Simulation summary

Task: estimate the HSE06 (relaxed in HSE06) result for F occupying the oxygen site in underdense a-InGaZnO4 (ρ = 5.24 g cm⁻³) (remark: a learned potential made the glass; not checked against measurements).
Answer: RMS deviation of the O vacancy filling reaction energy from its site average (source ½F2, q = 0 unfilled and +1 filled, electron chemical potential at the CBM) 0.41 eV and RMS deviation of the O vacancy filling reaction energy from its site average (source ½F2, q = +2 unfilled and +1 filled, electron chemical potential at the CBM) 0.58 eV

Task: estimate the r²SCAN+rVV10 result for the reaction O-H* + SiH(NMe2)3 → O-SiH(NMe2)2* + HNMe2 (SiH(NMe2)3 = tris(dimethylamino)silane) on methyl-terminated amorphous SiO2 with residual OH (2.8 Si-CH3 and 1.4 OH per nm²), a model of SiOCH (supercell area of 1.45 nm²) (remark: one patch of a glass that a learned potential made; the slab may have a lower form).
Answer: Bader charge of the reacting O atom at the transition state -1.59 e, Bader charge of the reacting H atom at the transition state 0.52 e, Bader charge of the reacting Si atom at the transition state 3.08 e and Bader charge of the reacting N atom at the transition state -1.38 e